Computed values

According to HSE06 on r2SCAN geometries, a Zn atom (bonded to 4 O; 3.39 Å from the defect) at an O vacancy holding one H (charge -1; as H on metal; the missing O was bonded to 3 In and 1 Zn; nearest metals Zn at 1.5 Å, Zn at 1.7 Å, Zn at 1.8 Å, Zn at 2.4 Å and Zn at 3.2 Å) in amorphous InGaZnO4 (remark: such values missed their lab check; a learned potential made the glass; metals trap two of the electrons, and in HSE06 such forms are almost never as stable as charge +1; includes a lasting rearrangement of the glass) has a QCC C_Q for Zn-67 of -20.2 MHz.